Q: What does MACE-MPA-0 (machine-learned potential) give for Ag2P2S7 (space group No. 12)?
A: The bulk elastic modulus is 29 GPa.

Task: estimate the PET-MAD-S 1.6 (machine-learned potential) result for BaMgNH (space group P63mc).
Answer: bulk elastic modulus 51 GPa